Simulation summary

ML WS2, one impact of a neutral 25 eV Ar atom, incident along the normal, aimed at a point 0.1 Å from the highest W atom, on a line that passes 1.77 Å from S at the top and 1.80 Å from S at the top, slab at 0 K by r2SCAN molecular dynamics (remark: one trajectory, not a mean) => total kinetic energy of the atoms remaining at the end of the 703 fs trajectory 8.21 eV, increase in potential energy at the end of the 703 fs run 7.27 eV, accumulated damping loss E_damp to the surrounding solid at the last time step (t = 703 fs) 2.72 eV
(100)-oriented Si slab with a 2×1 reconstruction and every dimer atom singly terminated by Cl, one impact of a neutral 75 eV Ar atom, θ_in = 0°, aimed 0.1 Å from the midpoint of the largest gap between the top atoms, along a line 1.90 Å from Si 1.2 Å deeper than the top and 0.15 Å from Si 2.5 Å deeper than the top, surface at 0 K by r2SCAN molecular dynamics (remark: the slab is thin for this impact; one trajectory, not a mean) => total kinetic energy of the atoms remaining at the end of the 544 fs trajectory 2.72 eV, increase in potential energy at the end of the 544 fs run 13.13 eV, accumulated damping loss E_damp to the surrounding solid at the last time step (t = 544 fs) 8.85 eV
pristine copper (111) surface, one impact of a neutral 25 eV F atom, normal incidence, impact line 0.71 Å from one top Cu atom and 1.90 Å from another top Cu atom, slab at 0 K by r2SCAN molecular dynamics (remark: one trajectory, not a mean) => total kinetic energy of the atoms remaining at the end of the 524 fs trajectory 4.04 eV, increase in potential energy at the end of the 524 fs run 4.18 eV, accumulated damping loss E_damp to the surrounding solid at the last time step (t = 524 fs) 9.65 eV
monolayer of WSe2, one impact of a neutral 35 eV Ar atom, incident along the normal, on a line that passes 0.51 Å from Se at the top and 1.48 Å from W 1.7 Å below the top, slab at 0 K by r2SCAN molecular dynamics (remark: one trajectory, not a mean) => total kinetic energy of the atoms remaining at the end of the 702 fs trajectory 7.25 eV, increase in potential energy at the end of the 702 fs run 11.86 eV, accumulated damping loss E_damp to the surrounding solid at the last time step (t = 702 fs) 5.50 eV
α-quartz SiO2(0001) with 9.7 geminal silanols per nm² plus 5.6 HCl per nm², one impact of a neutral 25 eV Ar atom, normal incidence, aimed 0.1 Å from the highest Si atom, on a line passing 1.22 Å from an Cl 0.6 Å above the top and 0.10 Å from an Si 1.1 Å below the top, slab at 0 K by r2SCAN molecular dynamics (remark: the total energy wasn't well conserved; one trajectory, not a mean) => total kinetic energy of the atoms remaining at the end of the 561 fs trajectory 3.38 eV, increase in potential energy at the end of the 561 fs run 4.95 eV, accumulated damping loss E_damp to the surrounding solid at the last time step (t = 561 fs) 16.84 eV
bare TiN(100) slab, one impact of a neutral 50 eV Ar atom, incident at 75° from the normal, on a line that passes 1.24 Å from N at the top and 1.97 Å from Ti 0.2 Å below the top, slab at 0 K by r2SCAN molecular dynamics (remark: one trajectory, not a mean) => total kinetic energy of the atoms remaining at the end of the 214 fs trajectory 2.31 eV, increase in potential energy at the end of the 214 fs run 2.34 eV, accumulated damping loss E_damp to the surrounding solid at the last time step (t = 214 fs) 1.58 eV